DFT results

- niobium tin carbide (Nb4Sn2C) (space group Pbam): r2SCAN colour CIELAB (L*) 77, colour CIELAB (a*) -2, colour CIELAB (b*) 3, colour CIELAB (C*) 4
- Sc4Rh3Ga intermetallic (space group P4/mmm): r2SCAN colour CIELAB (L*) 73, colour CIELAB (a*) 3, colour CIELAB (b*) 9, colour CIELAB (C*) 9
- Ni3PtSe8 (space group R-3m): r2SCAN+rVV10 colour CIELAB (L*) 76, colour CIELAB (a*) 2, colour CIELAB (b*) 1, colour CIELAB (C*) 2
- hafnium nickel phosphide (HfNi5P2) (space group Immm): r2SCAN colour CIELAB (L*) 76, colour CIELAB (a*) 0.00, colour CIELAB (b*) 11, colour CIELAB (C*) 11
- NbAl intermetallic (space group P4/mmm): r2SCAN colour CIELAB (L*) 78, colour CIELAB (a*) 1, colour CIELAB (b*) 8, colour CIELAB (C*) 9
- scandium nickel silicide (Sc3Ni11Si4) (space group P63/mmc): r2SCAN colour CIELAB (L*) 82, colour CIELAB (a*) -1, colour CIELAB (b*) 3, colour CIELAB (C*) 3
- MoFeRhPt intermetallic (space group I-4m2): r2SCAN colour CIELAB (L*) 83, colour CIELAB (a*) 0.00, colour CIELAB (b*) 0.00, colour CIELAB (C*) 1
- HfNbV4 intermetallic (space group F-43m): r2SCAN colour CIELAB (L*) 84, colour CIELAB (a*) -3, colour CIELAB (b*) 1, colour CIELAB (C*) 3
- BaCu3Al2 (space group Cmcm): r2SCAN colour CIELAB (L*) 78, colour CIELAB (a*) 0.00, colour CIELAB (b*) 4, colour CIELAB (C*) 4
- KCdIn6 intermetallic (space group P4/mmm): r2SCAN colour CIELAB (L*) 85, colour CIELAB (a*) 2, colour CIELAB (b*) 1, colour CIELAB (C*) 2
- Y2Ni2Al (space group C2/c): r2SCAN colour CIELAB (L*) 79, colour CIELAB (a*) 2, colour CIELAB (b*) 2, colour CIELAB (C*) 3
- Ca2LaBi5 intermetallic (space group I4/mmm): r2SCAN+rVV10 colour CIELAB (L*) 77, colour CIELAB (a*) 5, colour CIELAB (b*) 2, colour CIELAB (C*) 5